DFT results

Task: estimate the LAK on r2SCAN geometries result for a Zn atom (bonded to 4 O at 1.97 to 2.00 Å) (the lower in coupling of 2 such) in indium zinc oxide (amorphous, 1 In per 3 Zn) (undefected host, quenched structure no. 1) (remark: such values missed their lab check; a learned potential made the glass; the sign means little, as η is near 1).
Answer: ⁶⁷Zn quadrupole coupling C_Q (eQV_zz/h) -15.2 MHz

Task: estimate the HSE06 on r2SCAN geometries result for a Zn atom (bonded to 5 O; 3.48 Å from the defect) at interstitial H (charge +1; as a hydroxyl; nearest metals Zn at 2.5 Å, In at 2.8 Å, In at 2.8 Å, Ga at 3.0 Å and In at 3.1 Å) in InGaZnO4 (amorphous, quench rate = 270 K/ps) (remark: such values missed their lab check; a learned potential made the glass).
Answer: ⁶⁷Zn quadrupole coupling C_Q (eQV_zz/h) 32.6 MHz

Q: What does HSE06 on r2SCAN geometries give for a Zn atom (bonded to 4 O; 3.64 Å from the defect) at an O vacancy (charge +2; the missing O was bonded to 3 Ga; nearest metals Ga at 2.4 Å, Ga at 2.5 Å, Ga at 2.6 Å, Ga at 2.8 Å and Zn at 3.0 Å) in gallium zinc oxide (amorphous, 2 Ga per 1 Zn) (remark: such values missed their lab check; a learned potential made the glass; includes a lasting rearrangement of the glass)?
A: The ⁶⁷Zn quadrupole coupling C_Q (eQV_zz/h) is 28.3 MHz.

Task: estimate the LAK on r2SCAN geometries result for a Zn atom (bonded to 4 O; 3.29 Å from the defect) at interstitial H (charge +1; as a hydroxyl; nearest metals Ga at 2.4 Å, Zn at 2.6 Å, Zn at 2.8 Å, Ga at 2.8 Å and In at 3.0 Å) in In-Ga-Zn oxide (amorphous, 1:1:2 metal atomic ratio) (remark: such values missed their lab check; a learned potential made the glass).
Answer: ⁶⁷Zn quadrupole coupling C_Q (eQV_zz/h) 26.4 MHz

Task: estimate the LAK on r2SCAN geometries result for a Zn atom (bonded to 4 O at 1.96 to 2.04 Å) in amorphous In-Zn oxide (In:Zn = 1:5) (defect-free, quenched sample 1) (remark: such values missed their lab check; a learned potential made the glass).
Answer: ⁶⁷Zn quadrupole coupling C_Q (eQV_zz/h) 25.9 MHz

Q: What does LAK on r2SCAN geometries give for a Zn atom (bonded to 4 O; 3.97 Å from the defect) at an O vacancy (charge 0; the missing O was bonded to 2 Ga and 1 Zn; nearest metals Ga at 1.5 Å, Ga at 1.6 Å, Zn at 2.0 Å, Zn at 2.7 Å and Zn at 3.6 Å) in gallium zinc oxide (amorphous, 1 Ga per 2 Zn) (remark: such values missed their lab check; a learned potential made the glass)?
A: The ⁶⁷Zn quadrupole coupling C_Q (eQV_zz/h) is 23.6 MHz.

Task: estimate the HSE06 on r2SCAN geometries result for a Zn atom (bonded to 5 O at 1.94 to 2.08 Å) in amorphous In-Ga-Zn oxide (In:Ga:Zn = 2:2:1) (defect-free, quenched sample 7) (remark: such values missed their lab check; a learned potential made the glass).
Answer: ⁶⁷Zn quadrupole coupling C_Q (eQV_zz/h) 20.0 MHz

Q: What does HSE06 on r2SCAN geometries give for a Zn atom (bonded to 4 O; 3.23 Å from the defect) at an O vacancy holding one H (charge +1; as H on metal; the missing O was bonded to 3 Ga; nearest metals Ga at 1.8 Å, Ga at 2.0 Å, Ga at 2.0 Å, Zn at 3.2 Å and Ga at 3.4 Å) in gallium zinc oxide (amorphous, 5 Ga per 1 Zn) (remark: such values missed their lab check; a learned potential made the glass; includes a lasting rearrangement of the glass)?
A: The ⁶⁷Zn quadrupole coupling C_Q (eQV_zz/h) is 18.6 MHz.

Q: What does LAK on r2SCAN geometries give for a Zn atom (bonded to 4 O; 3.82 Å from the defect) at an O vacancy holding two H (charge +2; as one H on metal and a hydroxyl; the missing O was bonded to 3 In; nearest metals In at 2.0 Å, In at 2.3 Å, In at 2.6 Å, In at 2.9 Å and In at 3.3 Å) in In-Ga-Zn oxide (amorphous, 5:1:6 metal atomic ratio) (remark: such values missed their lab check; a learned potential made the glass)?
A: The ⁶⁷Zn quadrupole coupling C_Q (eQV_zz/h) is 16.9 MHz.

Task: estimate the LAK on r2SCAN geometries result for a Zn atom (bonded to 4 O; 2.59 Å from the defect) at interstitial H (charge -1; as a hydroxyl; nearest metals Zn at 2.4 Å, Zn at 2.6 Å, Zn at 2.7 Å, Zn at 2.7 Å and Zn at 2.9 Å) in indium zinc oxide (amorphous, 1 In per 1 Zn) (remark: such values missed their lab check; a learned potential made the glass; it may ionize in a larger cell; metals trap two of the electrons, and in HSE06 such forms are almost never as stable as charge +1; includes a lasting rearrangement of the glass).
Answer: ⁶⁷Zn quadrupole coupling C_Q (eQV_zz/h) 28.2 MHz

Task: estimate the r2SCAN result for a Zn atom (bonded to 4 O; 3.65 Å from the defect) at interstitial H (charge -1; as H on metal; nearest metals In at 1.8 Å, In at 2.0 Å, Zn at 3.0 Å, Zn at 3.0 Å and Zn at 3.2 Å) in In-Ga-Zn oxide (amorphous, 1:1:4 metal atomic ratio) (remark: such values missed their lab check; a learned potential made the glass; usually not the lowest form at this charge; includes a lasting rearrangement of the glass).
Answer: ⁶⁷Zn quadrupole coupling C_Q (eQV_zz/h) -23.6 MHz and EFG asymmetry parameter η 0.85

Task: estimate the HSE06 on r2SCAN geometries result for a Zn atom (bonded to 3 O and 1 H; to 3 O without the defect; 1.82 Å from the defect) at interstitial H (charge -1; as H on metal; nearest metals Zn at 1.7 Å, Zn at 1.8 Å, In at 2.1 Å, Zn at 3.1 Å and Zn at 3.7 Å) in indium zinc oxide (amorphous, 1 In per 2 Zn) (remark: such values missed their lab check; a learned potential made the glass; usually not the lowest form at this charge).
Answer: ⁶⁷Zn quadrupole coupling C_Q (eQV_zz/h) 32.0 MHz

Q: What does r2SCAN give for a Zn atom (bonded to 4 O; 3.64 Å from the defect) at an O vacancy holding one H (charge -1; as H on metal; the missing O was bonded to 1 In, 1 Ga and 2 Zn; nearest metals Ga at 1.5 Å, Zn at 1.9 Å, Zn at 2.6 Å, In at 2.7 Å and Ga at 3.6 Å) in In-Ga-Zn oxide (amorphous, 1:3:2 metal atomic ratio) (remark: such values missed their lab check; a learned potential made the glass; it may ionize in a larger cell; metals trap two of the electrons, and in HSE06 such forms are almost never as stable as charge +1)?
A: The ⁶⁷Zn quadrupole coupling C_Q (eQV_zz/h) is 40.2 MHz and the EFG asymmetry parameter η is 0.67.

Task: estimate the HSE06 on r2SCAN geometries result for a Zn atom (bonded to 4 O at 1.92 to 2.04 Å) in In-Ga-Zn oxide (amorphous, 2:1:3 metal atomic ratio) (undefected host, quenched structure no. 2) (remark: such values missed their lab check; a learned potential made the glass).
Answer: ⁶⁷Zn quadrupole coupling C_Q (eQV_zz/h) 16.3 MHz